Computed values

With HSE06, we obtain for Hf₂CoNiSi₂Ge₂ in P1 (ordered P1 structure with 50% unlike-atom pairs) a calculated band gap of 0.00 eV.
With r²SCAN+rVV10, we obtain for Pb2ZnO2Cl2 in C2/m (+1.5% biaxial strain in the (001) plane) a volume per atom of 20.1 Å^3/atom.
Calculations on C₂Cl₄N₃P in Cmcm with HSE06+D3 yield a volume per atom of 20.6 Å^3/atom.
Calculations on Ba3MgTa2O9 in P-3m1 (at 3 GPa) with HSE06 yield a calculated band gap of 4.95 eV.
With evGW0@r²SCAN, we obtain for ordered Ga₀.₅Al₀.₅As in Pmc2₁ a calculated minimum vertical band gap of 2.064 eV.
With PET-OMat-S (machine-learned potential), we obtain for ZrHfCu in I4mm an enthalpy of formation of -0.15 eV/atom.
With r²SCAN, we obtain for Ba3SiAlSn2 in Imm2 an electronic DOS in a window of about ±0.2 eV centered on the Fermi energy of 0.486 states/eV per atom, a Voigt–Reuss–Hill shear modulus of 22.22 GPa, a VRH Young's modulus of 54.97 GPa, an isotropic Poisson ratio (VRH) of 0.237, a longitudinal wave velocity of the polycrystalline aggregate of 3.654 km/s and a polycrystalline transverse sound velocity of 2.146 km/s.
Calculations on dimanganese boride in I4/mcm with mTASK yield an electronic DOS in a window of about ±0.2 eV centered on the Fermi energy of 0.734 states/eV per atom.
Calculations on 4H-SiC in P63mc with MS2 yield an electron effective mass of 0.35 m₀. Experiment gives SiC (P63mc) an electron mass of 0.4 m_e (4H, per valley with 3 valleys, used for Richardson constant on (0001)).
Calculations on C₂N₂O in Cmce with mTASK (remark: doubtful) yield a harmonic mean of the directional hole effective masses of 2.450 m₀.
With SevenNet-l3i5 (machine-learned potential), we obtain for NbW6Mo in P4/mmm a Voigt–Reuss–Hill shear modulus of 75.20 GPa, a VRH Young's modulus of 206.6 GPa, an elastic modulus C11 of 373.4 GPa, an elastic modulus C12 of 219.2 GPa, an elastic modulus C13 of 223.4 GPa and an elastic modulus C33 of 367.3 GPa.
Calculations on MgZnC in F-43m with HSE06 yield an a-axis length of 5.261 Å, a density of 4.638 g/cm^3 and an avg. NN distance rNN of 2.278 Å.
Calculations on C18H14O2S2 in P-1 (at 2 GPa) with rVV10 yield a min. optical phonon freq. at Γ (imag. as negative) of 64.98 1/cm.
With r²SCAN, we obtain for InAlPSb in P-4m2 a calculated minimum vertical band gap of 0.680 eV.
With BEEF-vdW, we obtain for Pd₆PtGe₄ in P3m1 (remark: doubtful: it includes the strain energy of another functional's geometry) an enthalpy of formation of -0.32 eV/atom.
With r²SCAN, we obtain for CsPdO6Br in P312 (+0.75% biaxial strain in the (11-20) plane) a volume per atom of 16.7 Å^3/atom.
With MS2, we obtain for PbBiSe₂F in P4/nmm a calculated minimum vertical band gap of 0.863 eV.
With PBEsol, we obtain for iron mononitride in I4/mmm a density of 7.177 g/cm^3, an avg. NN distance rNN of 2.003 Å, an a-axis length of 2.840 Å, a unit cell dimension c of 4.007 Å and a ⟨d⟩ from the Fe site to its 6 NNs of 2.007 Å.
With WC, we obtain for Ta₄Pd in I4/m an electronic DOS in a window of about ±0.2 eV centered on the Fermi energy of 0.906 states/eV per atom.
Calculations on Ba₃Mg₂Cu₂Bi₄ in P-3m1 with PBE0 yield a calculated minimum vertical band gap of 1.070 eV.
With r²SCAN, we obtain for Ru₉Pt in P-6m2 (external pressure of 2.5 GPa) a volume per atom of 13.6 Å^3/atom.
With vdW-DF3-opt1, we obtain for Ca2ZnNSb in P21/m (-1% biaxial strain in the (100) plane) (remark: doubtful: the gap is so narrow that the bands may be crossed or inverted) a calculated minimum vertical band gap of 0.680 eV.
Calculations on ZrSnPtTe6 in Cm with HSE06 yield a calculated minimum vertical band gap of 0.930 eV.
Calculations on Cr₃PtAu₄ in P2/m with r²SCAN yield a calculated band gap of 0.00 eV.